Simulation summary

Calculations on a surface W atom (bonded to 10 W, and to F of the adsorbate; level with the adsorbate-free surface's top heavy atom; one of 3 alike) beside intact adsorbed hexafluorobutadiene on bare W(110) surface (coverage 0.88 per nm²) with RPBE ΔSCF on r2SCAN+rVV10 geometries (remark: its lab check passed, but had no case like this; at best metastable, as a reacted form is lower) yield a BE(W 4f7/2) relative to the Fermi edge with single-line experimental calibration of 31.38 eV and a XPS chemical shift of W 4f7/2 from the substrate component of -0.01 eV.